DFT results

compound & space group & system & method & computed band gap [eV] & expt. \\
\hline
layered hexagonal aluminium nitride & - & (11$\bar{2}$0) surface plane, 13.2 Å slab & GGA-PBEsol & 2.07 & bulk AlN (wurtzite, P63mc): band gap = 6.28 eV (300 K) \\
Mg4Cd2SSe2Te3 & Cm & - & GGA-PBE & 1.16 & - \\